DFT results

compound & system & method & remark & intrinsic coercive field from the path's steepest slope (forward) [MV/cm] & intrinsic coercive field from the path's steepest slope (backward) [MV/cm] \\
\hline
vacancy-compensated Ba-doped Pca2₁ HfO$_{2}$, Ba on 3.12% of cation sites and vacancies on 1.56% of O sites & (111) film, -2% biaxial strain, Hf$_{31}$BaO$_{63}$ SQS cell, homogeneous polarization switching via Pbcm with O crossing the cation planes & r2SCAN meta-GGA & the same calculation in r2SCAN+rVV10 missed its lab check; real films switch at far lower fields & 18.7 & 21.6 \\
vacancy-compensated Y-doped Pca2₁ Hf$_{0.5}$Zr$_{0.5}$O$_{2}$, Y on 6.25% of cation sites and vacancies on 1.56% of O sites & σ = 0, Hf$_{15}$Zr$_{15}$Y$_{2}$O$_{63}$ SQS (one configuration), homogeneous P reversal through Pbcm, O anions traversing the metal planes & DFT (PBEsol) & the same calculation in r2SCAN+rVV10 missed its lab check; real films switch at far lower fields & 17.6 & 16.6 \\